Simulation summary

Crystal; Case; Functional; Remark; Result
amorphous multicomponent oxide with In, Ga and Zn cations in a mole ratio of 3:2:1; "O atom (bonded to 2 In and 1 Ga; to 2 In and 2 Ga without the defect; 3.62 Å from the defect) at interstitial H (charge -1; as a hydroxyl; nearest metals Ga at 2.3 Å, Zn at 2.6 Å, In at 2.7 Å, Ga at 2.7 Å and Ga at 3.0 Å)"; r²SCAN; "such values missed their lab check; a learned potential made the glass; it may ionize in a larger cell; metals trap two of the electrons, and in HSE06 such forms are almost never as stable as charge +1"; "¹⁷O quadrupole coupling C_Q (eQV_zz/h) 3.87 MHz; electric field gradient asymmetry parameter 0.73"
amorphous Ga-Zn mixed oxide with a molar Ga-to-Zn ratio of 1:5; "O atom (bonded to 1 Ga and 3 Zn; 2.81 Å from the defect) at an O vacancy with one H 2.1 Å away (charge -1; as H on metal; the missing O was bonded to 1 Ga and 2 Zn; the metals nearest to the vacant site are Ga at 1.4 Å, Zn at 1.7 Å, Zn at 1.7 Å, Zn at 2.9 Å and Ga at 3.2 Å)"; r²SCAN; "such values missed their lab check; a learned potential made the glass; metals trap two of the electrons, and in HSE06 such forms are almost never as stable as charge +1"; "¹⁷O quadrupole coupling C_Q (eQV_zz/h) -2.66 MHz; electric field gradient asymmetry parameter 0.69"
amorphous multicomponent oxide with In, Ga and Zn cations in a mole ratio of 1:4:1; "O atom (bonded to 2 Ga and 1 Zn; 3.29 Å from the defect) at interstitial H (charge -1; as H on metal; nearest metals Zn at 1.6 Å, Ga at 1.8 Å, Ga at 2.4 Å, Ga at 2.8 Å and Ga at 2.9 Å)"; HSE06 on r2SCAN geometries; "such values missed their lab check; a learned potential made the glass; usually not the lowest form at this charge; includes a lasting rearrangement of the glass"; ¹⁷O quadrupole coupling C_Q (eQV_zz/h) 2.13 MHz
amorphous In-Zn mixed oxide with a molar In-to-Zn ratio of 2:1; "O atom (bonded to 4 In; 3.57 Å from the defect) at interstitial H (charge -1; as a hydroxyl; nearest metals Zn at 2.2 Å, In at 2.3 Å, In at 2.4 Å, In at 2.6 Å and Zn at 2.7 Å)"; LAK on r2SCAN geometries; "such values missed their lab check; a learned potential made the glass; it may ionize in a larger cell; metals trap two of the electrons, and in HSE06 such forms are almost never as stable as charge +1; includes a lasting rearrangement of the glass"; ¹⁷O quadrupole coupling C_Q (eQV_zz/h) -1.36 MHz
amorphous Ga-Zn mixed oxide with a molar Ga-to-Zn ratio of 1:1; "O atom (bonded to 2 Ga and 1 Zn; 3.21 Å from the defect) at an O vacancy with one H 2.5 Å away (charge -1; as H on metal; the missing O was bonded to 1 Ga and 2 Zn; the metals nearest to the vacant site are Ga at 1.6 Å, Zn at 1.7 Å, Zn at 2.2 Å, Ga at 2.9 Å and Ga at 3.3 Å)"; LAK on r2SCAN geometries; "such values missed their lab check; a learned potential made the glass; metals trap two of the electrons"; ¹⁷O quadrupole coupling C_Q (eQV_zz/h) -3.23 MHz
amorphous multicomponent oxide with In, Ga and Zn cations in a mole ratio of 5:1:3; "O atom (bonded to 3 In and 1 Zn; 3.70 Å from the defect) at interstitial H (charge +1; as a hydroxyl; nearest metals In at 2.5 Å, In at 2.6 Å, Zn at 2.6 Å, In at 2.7 Å and Zn at 2.7 Å)"; LAK on r2SCAN geometries; "such values missed their lab check; a learned potential made the glass"; ¹⁷O quadrupole coupling C_Q (eQV_zz/h) 1.78 MHz
amorphous In-Ga mixed oxide with a molar In-to-Ga ratio of 1:2; "O atom (bonded to 2 In and 1 Ga; 3.50 Å from the defect) at an O vacancy holding one H (charge -1; as H on metal; the missing O was bonded to 2 In and 1 Ga; nearest metals In at 1.6 Å, Ga at 1.8 Å, In at 2.5 Å, Ga at 3.1 Å and Ga at 3.3 Å)"; r²SCAN; "such values missed their lab check; a learned potential made the glass; metals trap two of the electrons, and in HSE06 such forms are almost never as stable as charge +1"; "¹⁷O quadrupole coupling C_Q (eQV_zz/h) 5.34 MHz; electric field gradient asymmetry parameter 0.27"
amorphous In-Zn mixed oxide with a molar In-to-Zn ratio of 1:2; "O atom (bonded to 3 Zn; 3.24 Å from the defect) at interstitial H (charge -1; as H on metal; nearest metals Zn at 1.6 Å, Zn at 1.7 Å, Zn at 3.2 Å, Zn at 3.2 Å and Zn at 3.2 Å)"; r²SCAN; "such values missed their lab check; a learned potential made the glass; usually not the lowest form at this charge"; "¹⁷O quadrupole coupling C_Q (eQV_zz/h) 4.50 MHz; electric field gradient asymmetry parameter 0.42"
amorphous Ga2O3 (a-Ga2O3); "O atom (bonded to 3 Ga; 3.96 Å from the defect) at an O vacancy (charge +2; the missing O was bonded to 3 Ga; nearest metals Ga at 1.6 Å, Ga at 2.1 Å, Ga at 2.2 Å, Ga at 3.1 Å and Ga at 3.3 Å)"; LAK on r2SCAN geometries; "such values missed their lab check; a learned potential made the glass; includes a lasting rearrangement of the glass"; ¹⁷O quadrupole coupling C_Q (eQV_zz/h) -5.26 MHz
amorphous multicomponent oxide with In, Ga and Zn cations in a mole ratio of 2:1:3; "O atom (bonded to 2 In and 1 Zn; 3.47 Å from the defect) at an O vacancy holding one H (charge -1; as H on metal; the missing O was bonded to 3 In; nearest metals In at 2.1 Å, In at 2.6 Å, In at 2.6 Å, Ga at 2.6 Å and Ga at 3.1 Å)"; HSE06 on r2SCAN geometries; "such values missed their lab check; a learned potential made the glass; the structure isn't a minimum in HSE06; it may ionize in a larger cell; metals trap two of the electrons, and in HSE06 such forms are almost never as stable as charge +1"; ¹⁷O quadrupole coupling C_Q (eQV_zz/h) 5.56 MHz
amorphous In-Ga mixed oxide with a molar In-to-Ga ratio of 1:1; "O atom (bonded to 1 In and 2 Ga; 2.94 Å from the defect) at an O vacancy holding one H (charge +1; as H on metal; the missing O was bonded to 1 In and 2 Ga; nearest metals Ga at 1.9 Å, In at 2.3 Å, Ga at 2.8 Å, In at 3.5 Å and In at 3.6 Å)"; LAK on r2SCAN geometries; "such values missed their lab check; a learned potential made the glass"; ¹⁷O quadrupole coupling C_Q (eQV_zz/h) 5.10 MHz
amorphous Ga-Zn mixed oxide with a molar Ga-to-Zn ratio of 5:1; "O atom (bonded to 3 Ga; to 3 Ga and 1 Zn without the defect; 2.87 Å from the defect) at an O vacancy holding two H (charge 0; as two H on metals; the missing O was bonded to 3 Ga; nearest metals Ga at 1.7 Å, Ga at 1.9 Å, Ga at 2.1 Å, Zn at 2.9 Å and Ga at 3.0 Å)"; HSE06 on r2SCAN geometries; "such values missed their lab check; a learned potential made the glass"; ¹⁷O quadrupole coupling C_Q (eQV_zz/h) 4.94 MHz
amorphous Ga-Zn mixed oxide with a molar Ga-to-Zn ratio of 2:1; "O atom (neighbours Ga at 1.86 Å (which has 4 O), Zn at 1.91 Å (4 O), Zn at 1.91 Å (4 O); 2.39 Å from the defect) at an O vacancy holding one H (charge +1; as H on metal; the missing O was bonded to 2 Ga and 2 Zn; nearest metals Zn at 1.9 Å, Ga at 1.9 Å, Zn at 2.4 Å, Ga at 2.4 Å and Zn at 3.4 Å)"; HSE06 on r2SCAN geometries; "such values missed their lab check; a learned potential made the glass"; "¹⁷O quadrupole coupling C_Q (eQV_zz/h) 5.91 MHz; electric field gradient asymmetry parameter 0.25"
amorphous Ga-Zn mixed oxide with a molar Ga-to-Zn ratio of 1:2; "O atom (bonded to 1 Ga and 2 Zn; to 1 Ga and 3 Zn without the defect; 3.45 Å from the defect) at interstitial H (charge -1; as a hydroxyl; nearest metals Zn at 2.2 Å, Zn at 2.4 Å, Zn at 2.4 Å, Zn at 2.5 Å and Zn at 2.6 Å)"; r²SCAN; "such values missed their lab check; a learned potential made the glass; metals trap two of the electrons, and in HSE06 such forms are almost never as stable as charge +1; includes a lasting rearrangement of the glass; the sign means little, as η is near 1"; "¹⁷O quadrupole coupling C_Q (eQV_zz/h) 3.94 MHz; electric field gradient asymmetry parameter 0.96"
amorphous multicomponent oxide with In, Ga and Zn cations in a mole ratio of 1:1:2; "O atom (bonded to 1 Ga and 2 Zn; to 1 In, 1 Ga and 1 Zn without the defect; 2.45 Å from the defect) at an O vacancy (charge 0; the missing O was bonded to 1 In and 2 Zn; nearest metals Zn at 1.9 Å, Zn at 2.0 Å, Ga at 2.7 Å, In at 2.7 Å and Zn at 3.5 Å)"; LAK on r2SCAN geometries; "such values missed their lab check; a learned potential made the glass"; ¹⁷O quadrupole coupling C_Q (eQV_zz/h) 5.31 MHz
amorphous In-Ga mixed oxide with a molar In-to-Ga ratio of 1:5; "O atom (bonded to 3 Ga; 2.99 Å from the defect) at an O vacancy (charge +2; the missing O was bonded to 4 Ga; nearest metals Ga at 2.1 Å, Ga at 2.3 Å, Ga at 2.4 Å, Ga at 2.7 Å and Ga at 3.1 Å)"; r²SCAN; "such values missed their lab check; a learned potential made the glass; includes a lasting rearrangement of the glass"; "¹⁷O quadrupole coupling C_Q (eQV_zz/h) 7.09 MHz; electric field gradient asymmetry parameter 0.18"
InGaZnO4 (amorphous, low density, 5.53 g/cm³); "O atom (bonded to 1 In and 3 Zn; 2.95 Å from the defect) at an O vacancy with one H 2.6 Å away (charge -1; as H on metal; the missing O was bonded to 2 In and 1 Zn; the metals nearest to the vacant site are In at 1.5 Å, In at 1.9 Å, Zn at 3.3 Å, Zn at 3.4 Å and Zn at 3.5 Å)"; HSE06 on r2SCAN geometries; "such values missed their lab check; a learned potential made the glass; the structure isn't a minimum in HSE06; metals trap two of the electrons, and in HSE06 such forms are almost never as stable as charge +1"; ¹⁷O quadrupole coupling C_Q (eQV_zz/h) 2.51 MHz
amorphous multicomponent oxide with In, Ga and Zn cations in a mole ratio of 2:1:2; "O atom (bonded to 2 In and 2 Zn; 3.02 Å from the defect) at an O vacancy (charge 0; the missing O was bonded to 1 Ga and 3 Zn; nearest metals Zn at 1.2 Å, Ga at 1.9 Å, Zn at 2.3 Å, Zn at 2.6 Å and Zn at 3.6 Å)"; HSE06 on r2SCAN geometries; "such values missed their lab check; a learned potential made the glass"; ¹⁷O quadrupole coupling C_Q (eQV_zz/h) 3.73 MHz
amorphous In-Zn oxide (In:Zn = 5:1); "O atom (bonded to 4 In; 3.41 Å from the defect) at interstitial H (charge -1; as a hydroxyl; nearest metals In at 2.6 Å, In at 2.8 Å, In at 2.8 Å, In at 2.8 Å and In at 2.8 Å)"; LAK on r2SCAN geometries; "such values missed their lab check; a learned potential made the glass; it may ionize in a larger cell; metals trap two of the electrons, and in HSE06 such forms are almost never as stable as charge +1; includes a lasting rearrangement of the glass"; ¹⁷O quadrupole coupling C_Q (eQV_zz/h) 1.31 MHz
amorphous multicomponent oxide with In, Ga and Zn cations in a mole ratio of 3:1:1; O atom (bonded to 3 In at 2.09 to 2.19 Å), defect-free, quenched sample 6; HSE06 on r2SCAN geometries; "such values missed their lab check; a learned potential made the glass"; ¹⁷O quadrupole coupling C_Q (eQV_zz/h) 4.48 MHz
amorphous multicomponent oxide with In, Ga and Zn cations in a mole ratio of 2:3:1; "O atom (bonded to 2 In and 1 Zn; 2.88 Å from the defect) at an O vacancy (charge +2; the missing O was bonded to 2 Ga and 1 Zn; nearest metals Ga at 2.0 Å, Zn at 2.1 Å, Zn at 2.7 Å, Ga at 3.2 Å and Ga at 3.2 Å)"; LAK on r2SCAN geometries; "such values missed their lab check; a learned potential made the glass; includes a lasting rearrangement of the glass"; ¹⁷O quadrupole coupling C_Q (eQV_zz/h) 5.97 MHz
amorphous In2O3 (a-In2O3); O atom (bonded to 3 In at 2.02 to 2.15 Å), defect-free, quenched sample 6; HSE06 on r2SCAN geometries; "such values missed their lab check; a learned potential made the glass"; ¹⁷O quadrupole coupling C_Q (eQV_zz/h) 4.58 MHz
amorphous In-Zn mixed oxide with a molar In-to-Zn ratio of 1:1; O atom (bonded to 2 In and 1 Zn at 1.89 to 2.12 Å), defect-free, quenched sample 6; HSE06 on r2SCAN geometries; "such values missed their lab check; a learned potential made the glass"; ¹⁷O quadrupole coupling C_Q (eQV_zz/h) 4.19 MHz
amorphous multicomponent oxide with In, Ga and Zn cations in a mole ratio of 1:3:6; "O atom (bonded to 1 In and 3 Zn; 3.58 Å from the defect) at an O vacancy holding one H (charge +1; as H on metal; the missing O was bonded to 1 Ga and 3 Zn; nearest metals Ga at 1.7 Å, Zn at 2.0 Å, Zn at 2.1 Å, Zn at 2.6 Å and Zn at 3.4 Å)"; r²SCAN; "such values missed their lab check; a learned potential made the glass"; "¹⁷O quadrupole coupling C_Q (eQV_zz/h) -2.73 MHz; electric field gradient asymmetry parameter 0.30"
amorphous In-Ga-Zn oxide (In:Ga:Zn = 1:2:1); "O atom (bonded to 2 In, 1 Ga and 1 Zn; 3.06 Å from the defect) at interstitial H (charge -1; as a hydroxyl; nearest metals Ga at 2.5 Å, In at 2.7 Å, In at 3.0 Å, Ga at 3.1 Å and Zn at 3.1 Å)"; HSE06 on r2SCAN geometries; "such values missed their lab check; a learned potential made the glass; it may ionize in a larger cell; metals trap two of the electrons, and in HSE06 such forms are almost never as stable as charge +1"; ¹⁷O quadrupole coupling C_Q (eQV_zz/h) -2.05 MHz
amorphous multicomponent oxide with In, Ga and Zn cations in a mole ratio of 2:1:1; "O atom (bonded to 3 In; 2.93 Å from the defect) at an O vacancy with one H 2.6 Å away (charge -1; as H on metal; the missing O was bonded to 3 In; the metals nearest to the vacant site are In at 1.7 Å, In at 1.8 Å, In at 2.3 Å, In at 3.1 Å and Ga at 3.4 Å)"; LAK on r2SCAN geometries; "such values missed their lab check; a learned potential made the glass; it may ionize in a larger cell; metals trap two of the electrons, and in HSE06 such forms are almost never as stable as charge +1"; ¹⁷O quadrupole coupling C_Q (eQV_zz/h) 3.89 MHz
amorphous multicomponent oxide with In, Ga and Zn cations in a mole ratio of 10:1:1; "O atom (bonded to 4 In; 2.56 Å from the defect) at interstitial H (charge -1; as H on metal; nearest metals Ga at 1.6 Å, In at 2.9 Å, In at 3.1 Å, Zn at 3.2 Å and In at 3.3 Å)"; r²SCAN; "such values missed their lab check; a learned potential made the glass; the structure isn't a minimum in HSE06; usually not the lowest form at this charge"; "¹⁷O quadrupole coupling C_Q (eQV_zz/h) -2.84 MHz; electric field gradient asymmetry parameter 0.43"
amorphous In-Ga mixed oxide with a molar In-to-Ga ratio of 2:1; "O atom (bonded to 2 In and 1 Ga; 2.66 Å from the defect) at interstitial H (charge -1; as H on metal; nearest metals Ga at 1.6 Å, In at 2.5 Å, In at 2.8 Å, In at 3.0 Å and Ga at 3.2 Å)"; HSE06 on r2SCAN geometries; "such values missed their lab check; a learned potential made the glass; usually not the lowest form at this charge"; ¹⁷O quadrupole coupling C_Q (eQV_zz/h) 6.30 MHz
amorphous In-Ga oxide (In:Ga = 3:1); O atom (bonded to 3 In and 1 Ga at 1.88 to 2.33 Å), defect-free, quenched sample 5; r²SCAN; "such values missed their lab check; a learned potential made the glass"; "¹⁷O quadrupole coupling C_Q (eQV_zz/h) -2.32 MHz; electric field gradient asymmetry parameter 0.36"
amorphous multicomponent oxide with In, Ga and Zn cations in a mole ratio of 4:1:1; "O atom (bonded to 2 In and 1 Ga; 3.11 Å from the defect) (the higher in coupling of 2 such) at an O vacancy (charge +2; the missing O was bonded to 3 In; nearest metals In at 2.3 Å, In at 2.5 Å, In at 2.8 Å, In at 3.0 Å and In at 3.1 Å)"; HSE06 on r2SCAN geometries; "such values missed their lab check; a learned potential made the glass"; ¹⁷O quadrupole coupling C_Q (eQV_zz/h) 6.01 MHz
amorphous In-Zn mixed oxide with a molar In-to-Zn ratio of 1:5; "O atom (bonded to 4 Zn; 3.41 Å from the defect) at an O vacancy (charge +2; the missing O was bonded to 1 In and 3 Zn; nearest metals Zn at 2.0 Å, Zn at 2.2 Å, Zn at 2.5 Å, In at 2.6 Å and In at 3.3 Å)"; HSE06 on r2SCAN geometries; "such values missed their lab check; a learned potential made the glass"; ¹⁷O quadrupole coupling C_Q (eQV_zz/h) 2.19 MHz